Simulation summary

| formula | space group | case | theory | result |
|---|---|---|---|---|
| Sn3GeSi6 | R3m | +1.12% shear strain between [0001] and [11-20] | GFN1-xTB (tight binding) | elastic strain energy 0.232 meV atom⁻¹; shear stress 0.268 GPa |
| RhAg2RbF6 | #148 | under biaxial strain of -0.8% in the (11-20) plane | WC | elastic strain energy 0.259 meV atom⁻¹; mean biaxial stress (tension positive) -0.313 GPa |
| SnPbTe2 | #160 | +1.2% [1-100] uniaxial strain | CHGNet 0.3.0 (machine-learned potential) | elastic strain energy -0.858 meV atom⁻¹; uniaxial stress (tension positive) -0.021 GPa |
| NbW2Mo9 | Immm | +0.75% biaxial strain in the (010) plane | PET-OMat-S (machine-learned potential) | elastic strain energy 2.252 meV atom⁻¹; mean biaxial stress (tension positive) 2.963 GPa |
| KMg4SbBi2 | #123 | +0.8% [001] uniaxial strain | TM | elastic strain energy 0.202 meV atom⁻¹; uniaxial stress (tension positive) 0.300 GPa |
| ordered In0.2Ga0.8P0.2As0.8 | #160 | under biaxial strain of +1.5% in the (0001) plane | r²SCAN | elastic strain energy 5.037 meV atom⁻¹; mean biaxial stress (tension positive) 2.243 GPa |
| InBi3S6 | #160 | under biaxial strain of +1.5% in the (0001) plane | PET-MAD-S 1.6+D3(BJ) (machine-learned potential) | elastic strain energy 3.518 meV atom⁻¹; mean biaxial stress (tension positive) 1.497 GPa |
| wurtz-stannite Cu2MgSiS4 | - | biaxially strained by +1.5% in the (001) plane, cell otherwise fixed | PBEsol | elastic strain energy 4.670 meV atom⁻¹; mean biaxial stress (tension positive) 2.643 GPa |
| MoSSe | Cm | +2.25% biaxial strain in the (100) plane, other dimensions held | rVV10 | elastic strain energy 13.83 meV atom⁻¹; mean biaxial stress (tension positive) 4.728 GPa |
| aluminum antimonide | #136 | -0.5% [110] uniaxial strain | SCAN+rVV10 | elastic strain energy 0.133 meV atom⁻¹; uniaxial stress (tension positive) -0.267 GPa |
| B20 manganese monosilicide | #198 | under biaxial strain of +0.75% in the (001) plane | PET-OMat-S (machine-learned potential) | elastic strain energy 1.403 meV atom⁻¹; mean biaxial stress (tension positive) 2.589 GPa |
| calcium peroxide | #33 | under biaxial strain of -1% in the (001) plane | BLYP | elastic strain energy 1.356 meV atom⁻¹; mean biaxial stress (tension positive) -1.528 GPa |